Computed values

PBEsol gives In₂Al₂P₃As (space group R3m, #160) a calculated largest energy gap near the Fermi level of 0.872 eV and a calculated energy gap between occupied and unoccupied states of 0.872 eV.

r²SCAN predicts that an ultrathin sheet of B₂S₂O₉ has a calculated largest energy gap near the Fermi level of 7.731 eV and a calculated energy gap between occupied and unoccupied states of 7.731 eV.